When Mn-substituted SnO2 (P42/mnm, Sn-site dopant fraction x = 4.17%, N_Mn = 1.1×10²¹ cm⁻³) (periodic array of neutral dopants, at the undoped r2SCAN lattice, no spin-orbit coupling) is calculated with LAK on r²SCAN geometries (remark: not checked against measurements), the mean energy of the third-lowest minority-spin Mn d level in the conduction band (above the valence band edge) is 4.01 eV, the bottom of the third-lowest minority-spin Mn d level in the conduction band (above the valence band edge) is 3.74 eV, the top of the third-lowest minority-spin Mn d level in the conduction band (above the valence band edge) is 4.15 eV, the filling of the third-lowest minority-spin Mn d level in the conduction band is 0.0 % and the share on Mn of the third-lowest minority-spin Mn d level in the conduction band is 59 %.